Calculated properties

r2SCAN run on In2BP3 in I-4m2, No. 119, substitutional Zn on the In site, 1 out of 10 (remark: doubtful) finished: substitution energy E_sub = -0.01 eV
PBEsol run on BaSe2S in P-421m, No. 113, substitutional Rb on the Ba site, 1 out of 8 finished: substitution energy E_sub = 2.87 eV
r2SCAN run on Zr10FeSb5 in C2, Hf substituting for Zr (6-fold site), 1 in 20 (remark: doubtful: it includes the strain energy of another functional's geometry) finished: substitution energy E_sub = 0.27 eV
vdW-DF2 run on CaAsSe3 in P1, No. 1, substitutional S on the As site (site 1 of 2), 1 out of 6 (remark: doubtful: it includes the strain energy of another functional's geometry) finished: substitution energy E_sub = 0.83 eV
r2SCAN run on Mo2NbTa in P4/mmm, No. 123, substitutional W on the Ta site, 1 out of 8 finished: substitution energy E_sub = 0.20 eV
r2SCAN run on Nb5Se4 in I4/m, No. 87, substitutional As on the Nb site (12-fold site), 1 out of 15 finished: substitution energy E_sub = 0.63 eV
r2SCAN run on RhSbSe in P213, No. 198, substitutional Ge on the Sb site, 1 out of 16 (remark: doubtful) finished: substitution energy E_sub = 1.01 eV
PET-OMat-S (machine-learned potential) run on ReUB3 in P63/mmc, No. 194, substitutional Sc on the U site, 1 out of 12 finished: substitution energy E_sub = 0.47 eV
r2SCAN run on SnPb5Te6 in P2/m, No. 10, substitutional S on the Te site (site 2 of 4), 1 out of 12 finished: substitution energy E_sub = -0.13 eV
HSE06+D3(BJ) run on VTe2H in R3m, No. 160, substitutional Ti on the vanadium site, 1 out of 13 (remark: doubtful: it includes the strain energy of another functional's geometry) finished: substitution energy E_sub = -0.60 eV
r2SCAN+D3(BJ)-ATM run on W5VN6 in P-6m2, No. 187, substitutional O on the N site (site 1 of 3), 1 out of 24 finished: substitution energy E_sub = -0.31 eV
GAM run on ZnTi3C2 MAX phase, substitutional Hf on the Ti site (3-fold site), 1 out of 24 (remark: doubtful: it includes the strain energy of another functional's geometry) finished: substitution energy E_sub = 0.28 eV
r2SCAN+rVV10 run on GaZn3Au4Ca2 in C222, No. 21, substitutional Ag on the Au site (site 3 of 3), 1 out of 12 finished: substitution energy E_sub = 0.97 eV
r2SCAN+SOC run on Sn2Si3C2Ge3 in I-4m2, In substituting for Si (next to 4 C), 1 in 15 (remark: doubtful: it includes the strain energy of another functional's geometry) finished: substitution energy E_sub = -1.21 eV
HSE06 run on Hf9TiIn2 in P4/mmm, Zr substituting for Hf (site 2 of 4), 1 in 18 finished: substitution energy E_sub = -0.14 eV
r2SCAN run on Sr2SnO4 in P42/ncm, Lu substituting for Sr, 1 in 8 finished: substitution energy E_sub = 0.49 eV